decomposition of Si$_3$H$_8$* to SiH$_3$SiH$_2$* + SiH$_3$* on Cp-covered Co/Si-terminated CoSi(100) at 1.9 Cp/nm², slab cell with a surface area of 1.56 nm² by harmonic transition-state theory on optB88-vdW//rev-vdW-DF2 (remark: the same calculation in rev-vdW-DF2 missed its lab check on clean surfaces' barriers) => 300 °C reverse rate constant per site at unit coverages, log10(k/s⁻¹) 4.1, log10 of the probability of reaction per impinging gas molecule at 300 °C, provided the layer does not block it 0.0
bare Ta(110), reacted MoF6 (split into F4Mo (on Ta) and 2 × F (on Ta)), coverage 0.81 per nm² by r²SCAN on r²SCAN+rVV10 geometries (remark: other products may be lower) => work function of the adsorbate-covered surface 4.60 eV
amorphous InGaZnO4 of low density (5.24 g/cm³), In atom (bonded to 5 O; 3.31 Å from the defect) at an O vacancy with one H 2.5 Å away (charge -1; as H on metal; the missing O was bonded to 1 In and 2 Zn; the metals nearest to the vacant site are Zn at 1.2 Å, In at 1.9 Å, Zn at 2.8 Å, Ga at 3.1 Å and Ga at 3.4 Å) by LAK on r²SCAN geometries (remark: such values missed their lab check, which had only other elements; a learned potential made the glass; metals trap two of the electrons, and in HSE06 such forms are almost never as stable as charge +1) => ¹¹⁵In quadrupole coupling C_Q (eQV_zz/h) 41 MHz
C on Ga's site near the interface of Al2O3 on GaN(0001), 1.3 Å into the GaN from interface 1, the Ga face, (0001), of GaN against Al2O3 by r2SCAN meta-GGA (remark: one site in one model; one charge is only metastable; the same calculation in HSE06 missed its lab check) => thermodynamic charge-state transition energy (0/-1) from the valence band top of GaN 2.99 eV
monoclinic HfO$_2$ (space group P2$_1$/c, #14), C-Y pair (C$_{O}$–Y$_{Hf}$), charge +2, spin 1/2, on the O site with 3 Hf at a mean 2.08 Å, about C1 symmetry, nucleus: Hf with 7 O at 2.09 to 2.20 Å, 2.92 Å from the atom with the most spin by DD-PBE0 on HSE06 geometries (remark: the isotropic part lacks core polarization) => ¹⁷⁷Hf Fermi contact hyperfine interaction 20.4 MHz, ¹⁷⁷Hf dipolar HFC A$_{dip}$ (A∥ = A$_{iso}$ + 2A_dip) 2.17 MHz
Zn2SnO4 (P4122) with Ti on 6.25% of the Zn sites (1.5×10²¹ cm⁻³), periodic array of neutral dopants, site beside 6 O, at the undoped r2SCAN lattice, site symmetry 2, no spin-orbit coupling by TASK on r²SCAN geometries (remark: the same calculation in HSE06 missed its lab check) => optical effective mass for E ∥ c (pure host, rigid bands, equal electron count) 0.482 m_0, optical effective mass for E ⊥ c (pure host, rigid bands, equal electron count) 0.489 m_0
a-InGaZnO (In:Ga:Zn = 3:2:1), O atom (bonded to 3 In and 1 Ga; 3.88 Å from the defect) at interstitial H (charge +1; as a hydroxyl; nearest metals Zn at 2.3 Å, In at 2.4 Å, In at 2.6 Å, In at 2.7 Å and In at 3.5 Å) by r2SCAN meta-GGA (remark: not checked against measurements; a learned potential made the glass; without the cell's charged background, about 0.2 eV higher per unit of positive charge; with the core hole its sign may differ) => O 1s XPS binding energy shift (initial-state approximation) referenced to the mean of all O sites in the defect-free film 0.08 eV, defect-induced initial-state shift in the O 1s binding energy of the same atom 0.03 eV
gaseous WCl5(OSiMe3), name: pentachloro(trimethylsiloxo)tungsten by binary-encounter-Bethe (BEB) theory on Hartree-Fock orbitals with an ωB97M-V threshold (remark: not checked against measurements) => total electron-impact ionization cross section Q$_{ion}$(12 eV) 0.578 Å², total electron-impact ionization cross section Q$_{ion}$(15 eV) 3.19 Å², total electron-impact ionization cross section Q$_{ion}$(20 eV) 10.5 Å², total electron-impact ionization cross section Q$_{ion}$(30 eV) 20.9 Å², total electron-impact ionization cross section Q$_{ion}$(50 eV) 29.6 Å², total electron-impact ionization cross section Q$_{ion}$(70 eV) 31.3 Å²